Computed values

According to DFT (PBE), Rh5PtB6 in R32 (-1% biaxial strain in the (0001) plane) (remark: doubtful) has a density of states within about 0.4 eV of the Fermi level of 0.239 states/eV per atom. At the WC level, Nb3V3S8 in Pm, monoclinic (+1.2% (100) biaxial strain) shows a density of states within about 0.4 eV of the Fermi level of 0.495 states/eV per atom. At the DFT (PBE) level, Be12Hf in I4/mmm shows a density of states within about 0.4 eV of the Fermi level of 0.192 states/eV per atom. According to r2SCAN+D3(BJ), Re2SeTe3 in P2_1/m, monoclinic has a density of states within about 0.4 eV of the Fermi level of 0.505 states/eV per atom. At the SCAN level, Zr2SeTe3 in Pm, monoclinic shows a density of states within about 0.4 eV of the Fermi level of 0.193 states/eV per atom. At the r2SCAN+D3(BJ)-ATM level, TaNbRu2 in P4mm, tetragonal shows a density of states within about 0.4 eV of the Fermi level of 0.758 states/eV per atom. According to DFT (PBE), Ta3Nb3CN5 in Cm, monoclinic has a density of states within about 0.4 eV of the Fermi level of 0.271 states/eV per atom. At the DFT (PBE) level, Mg10Al3In in Cm, monoclinic shows a density of states within about 0.4 eV of the Fermi level of 0.380 states/eV per atom. At the DFT (PBEsol) level, CoWP in Pnma, orthorhombic (uniaxial strain ε = +2% along [010]) shows a density of states within about 0.4 eV of the Fermi level of 0.604 states/eV per atom, an energy relative to the unstrained cell of 3.838 meV/atom and a uniaxial stress, positive in tension of 5.350 GPa. According to DFT-LDA, CoNiSi4 in C2/m, monoclinic (-2.4% (001) biaxial strain) has a density of states within about 0.4 eV of the Fermi level of 0.177 states/eV per atom. At the DFT (PBEsol) level, NbSi7C8 in P3m1, trigonal shows a density of states within about 0.4 eV of the Fermi level of 0.132 states/eV per atom. According to r2SCAN meta-GGA, MnPdNi2 in Pmmm, orthorhombic has a density of states within about 0.4 eV of the Fermi level of 0.963 states/eV per atom and a largest spin moment on one atom of 3.551 μB.